Simulation summary

At the r²SCAN+rVV10 level, a single B adatom on bare CoSi2(111), ending in a Si-Co-Si trilayer shows a nearest-neighbor Co distance at the saddle point of the minimum-barrier hop of 1.85 Å, a height above the topmost atom of the clean surface at the saddle point of the lowest-barrier hop of 0.64 Å, a net Bader charge at the saddle point of the lowest-energy hopping path of -0.84 e and an abs(m_s) of the adatom from Hirshfeld partitioning, saddle point of the lowest-barrier hop of 0.00 μ_B. At the ωB97M-V/SMD//B3LYP-D4 with no outer waters level, the aqueous equilibrium [ReO3(OH)(H2O)] + C6H6O2 ⇌ [ReO3(C6H5O2)(H2O)] + H2O (ligand, in any protonation state: catecholate) (remark: not checked against measurements, and ωB97M-V/SMD's mean absolute error on binding constants is 9.3 log units) shows a base-10 logarithm of the equilibrium constant at 25 °C of -2.4 and a Δ_rG⦵(25 °C) of 13.9 kJ mol⁻¹. At the HSE06 ΔSCF on r²SCAN+rVV10 geometries level, an N atom (bonded to 2 C and Hf; N-C 1.45 Å, N-Hf 2.06 Å) of intact adsorbed HfCp(NMe2)3 on F–Si(100)(2×1) with one Si–F bond per dimer atom (coverage 0.85 per nm²) (remark: not checked against measurements; partly dissociated, with a bond stretched by over 18%; at best metastable, as a reacted form is lower) shows a core-level shift of N 1s, referenced to N bonded to 2 C and Hf in isolated HfCp(NMe2)3, mean of 3 such atoms of 0.62 eV. At the rev-vdW-DF2 level, the band of the antisymmetric C-H stretch of CH3 bonded to N (the higher in wavenumber of 2 such; 9 modes per cell) at the reacting site after the step Zn-O-H* + Hf(NMe2)4 → Zn-O-Hf(NMe2)3* + HNMe2 (earlier: ZnMe2 binds at O-H and loses Me as CH4, then H2O replaces the grafted group's Me with OH, releasing CH4) on hydroxylated (101) face of α-cristobalite SiO2 with 4.9 OH nm⁻² present as single silanols (1.6 nm² cell) (remark: such values missed their lab check in r2SCAN+rVV10; the product may have lower forms) shows an intensity-weighted ⟨ν̃_harm⟩ of 2949 cm^-1. At the PBE0-D3(BJ)//ωB97X-D3(BJ) level, the reactant complex of the gas-phase ligand exchange Ti(N(CH3)2)2Cl2 + Zn(C2H5)2 → Ti(N(CH3)2)2(C2H5)Cl + Zn(C2H5)Cl (singlet) (remark: not checked against measurements) shows a H(298 K) − ΣH(free reactants, 298 K) of -28.9 kJ mol⁻¹. At the PBEsol + SOC + Landauer transport level, F at the Σ3 (111)[1-10] symmetric tilt grain boundary (coherent twin) in fcc Ir (substituting for Ir, 5.21 solute atoms per nm²) (remark: the same calculation in r2SCAN missed its lab check on pure metals' clean boundaries; may not be converged) shows a RA_doped − RA_clean of 0.568 fΩ m², a specific resistance of 0.705 fΩ m², an electron reflection coefficient R (mean) of 56.1 % and an area-normalized Landauer conductance of 0.7959 ×10¹⁵ S/m². According to optB88-vdW//rev-vdW-DF2, the reaction Rh(hfac)(CO)2* → Rh(CO)2* + hfac* on Rh(111) precovered with 10.2 Si per nm² (1.57 nm² cell, hfac: hexafluoroacetylacetonate) (remark: the same calculation in rev-vdW-DF2 missed its lab check on clean surfaces' barriers; it binds differently on the clean surface) has a transition-state energy relative to that on the clean surface, both referenced to the gas phase of -0.35 eV. At the r²SCAN+rVV10 level, the reaction I* + H* → HI(g) (recombinative desorption) at the two atoms of one dimer (Ge-I and Ge-H) on otherwise H-covered Ge(001)-2×1 (2.56 nm² cell) (remark: this method missed its lab check on barriers; no saddle was found) shows a forward reaction barrier, E_a,fwd of 2.43 eV. At the harmonic transition-state theory on r²SCAN+rVV10//rev-vdW-DF2 level, the elementary step SiH2I2(ads) → SiHI2(ads) + H(ads) on Ni-terminated δ-Ni2Si(100) (cell axes b < a < c) at Ni precoverage of 22.9 nm⁻² (1.05 nm² cell) (remark: the same calculation in rev-vdW-DF2 missed its lab check on clean surfaces' barriers; may include the slab's own magnetism; the saddle is mainly another motion than the bond's breaking; further bonds break past the saddle) shows a log10 of the reactive sticking coefficient at 300 °C of 0.0. According to PBEsol on HSE06 geometries, Ca on Ga's site next to S on N's site in wurtzite GaN (P63mc) (charge +1, spin 1/2, about Cs symmetry, nucleus: S with 3 Ga at 2.23 to 2.24 Å and 1 Ca at 2.53 Å, part of the defect, 3.55 Å from the atom with the most spin) has a ³³S nuclear quadrupole coupling constant of 11.5 MHz and a local spin population from Voronoi analysis of 0.008 electrons. At the r²SCAN ΔSCF level, a complex of arsenic-site selenium and gallium-site zinc in zinc-blende GaAs (charge 0, atom: Se with 3 Ga at 2.52 to 2.53 Å and 1 Zn at 2.58 Å, part of the defect) (remark: such values missed their lab check, which had only other elements; one k-point can split like atoms by about 0.3 eV) shows a Se 3d XPS chemical shift vs. Se on the As site (q = +1) of -0.41 eV, an initial-state contribution to the Se 3d core-level shift relative to substitutional Se on the As site in charge state +1 of -0.45 eV and a final-state screening term in ΔE_B(Se 3d) relative to Se_As(q = +1) of 0.04 eV. According to r²SCAN with a full core hole, an O atom (neighbours Ga at 1.90 Å (which has 4 O), In at 2.08 Å (7 O), In at 2.25 Å (6 O), In at 2.28 Å (6 O)) in amorphous InGaO_x (In/Ga = 1/2) (defect-free, quenched sample 7, 1 eV broadening, energy scale calibrated to ZnO's measured peak) (remark: such values missed their lab check; a learned potential made the glass) has an oxygen K-edge photoabsorption onset (defined by σ reaching 0.25 Mb) of 532.65 eV, an E_centroid (O K-edge XAS, 528–548 eV) of 538.30 eV, a 1st peak energy in O K-XANES (of 2 peaks) of 534.2 eV and an energy of the 2nd of 2 peaks in the O K-edge XANES of 537.3 eV. At the r²SCAN+rVV10 level, the etch step (*C)2(*CH)CH + HF(g) → (*C)(*CH)CHF + *CH (HF breaking the C-C back bond) on dimer-reconstructed diamond(100)-(2×1) capped with one H per dimer atom (1.01 nm² cell) (remark: charges from the smooth valence density) shows a QTAIM charge of the reacting F atom in the transition state of -0.66 e and a QTAIM charge of the reacting H atom in the transition state of 0.10 e. At the ωB97M-V//ωB97X-D3(BJ) level, the gas-phase ligand exchange Ru(CH3)Cp(CO)2 + GeH4 → RuHCp(CO)2 + GeH3CH3 (remark: not checked against measurements; part of the path wasn't followed, so the barrier may be higher; a far lower saddle may exist) shows a relative enthalpy ΔH of the singlet TS in step 2 of 2 at 298 K (separated reactants as zero) of 184.6 kJ mol⁻¹. At the ωB97M-V/SMD//B3LYP-D4 level, hydrolytic cleavage of the silicon–oxygen bond of the SiO2 model compound Si(OSiH3)(OH)2-OSiH3 by H3O⁺ in aqueous acid (4 further explicit waters, etchant at 1 mol/L, associative path) (remark: this method missed its lab check; the change with temperature is unreliable; probably too high, as the hydronium must stay beside the bond) shows an effective activation Gibbs energy at 80 °C (maximum rise above the lowest preceding minimum, reactants included) of 93.5 kJ mol⁻¹, a log10 of the Eyring rate constant per bond (s⁻¹) at 80 °C and 1 M etchant of -1.0, an effective activation Gibbs energy at 160 °C (maximum rise above the lowest preceding minimum, reactants included) of 111.3 kJ mol⁻¹ and a log10 of the Eyring rate constant per bond (s⁻¹) at 160 °C and 1 M etchant of -0.5. According to HSE06, interstitial Ru in Zn4SeS3 (P-43m) (an ordered alloy) (remark: a lower state may be missing; this method missed its lab check on levels) has a ZPL (e⁻ capture at q = +2) of 1.77 eV, a relaxation energy for electron capture in charge state +2 of 0.52 eV, a ⟨ħω⟩ (e⁻ capture, initial q = +2) of 23 meV, a S (Huang–Rhys, lower bound) for e⁻ capture at q = +2 of 23.0, a classical barrier for electron capture by multiphonon emission at a center of charge +2 of 0.75 eV and a photoluminescence peak energy for radiative recombination of a conduction-band electron with the defect in charge state +2 of 1.25 eV.